Calculated properties

When monoclinic Ge$_8$SSe$_7$ (space group No. 6) is calculated with rev-vdW-DF2, the m$_e$* is 0.23 m_e.

When La5Sn3 (space group P63/mcm) is calculated with PW91, the calculated energy band gap is 0.00 eV.